First-principles data

The reaction Ir(MeCp)(chd) → Ir(chd)* + MeCp* (Ir(MeCp)(chd) = (1,3-cyclohexadiene)(methylcyclopentadienyl)iridium) on bare Cu(111) (0.88 nm² cell) was studied in r2SCAN+rVV10 (remark: not checked against measurements), where its annealed-surface reaction energy, separated reactants to adsorbed products equals -1.58 eV.
The reaction O-[C3H9Si]* + ZnEt2 → O-ZnEt* + [C3H9Si]Et (ZnEt2 = diethylzinc) at a full inhibitor layer of (dimethylamino)trimethylsilane (bound by SiMe3(NMe2) + H* → SiC3H9* + C2H7N; 2.7 per nm²), less one molecule per cell, on non-crystalline Al₂O₃ with 7.2 surface OH groups per square nanometer (1.11 nm² supercell) was studied in r2SCAN+rVV10 (remark: not checked against measurements; one patch of a glass that a learned potential made; the slab has a lower form), where its ΔE‡ relative to the separated reactants equals 1.17 eV, its surface reaction barrier starting from the adsorbed state equals 2.39 eV, its adsorbed-product state energy with respect to the isolated reactants equals -0.09 eV and its ΔE, separated reactants → separated products equals 0.53 eV.